First-principles data

formula & case & method & remark & core-level Zn 2p binding-energy shift (relative to its element's mean in the defect-free film, mean over 5 sites where that is Zn) [eV] & core-level Zn 2p binding-energy shift (relative to its element's mean in the defect-free film, lowest of 5 sites where that is Zn) [eV] & core-level Zn 2p binding-energy shift (relative to its element's mean in the defect-free film, highest of 5 sites where that is Zn) [eV] \\
\hline
amorphous ternary oxide containing indium and zinc in a mole ratio of 2 to 1 & metal with a share of the trapped electrons at an O vacancy holding one H (charge -1; with two electrons trapped on metals) & r2SCAN ΔSCF & not checked against measurements; a learned potential made the glass; without the cell's charged background, about 0.2 eV higher per unit of positive charge; most sites may ionize in a larger cell; some sites aren't minima in HSE06; some sites include a lasting rearrangement of the glass; most sites are probably less stable than at charge +1 & -0.08 & -0.39 & 0.31 \\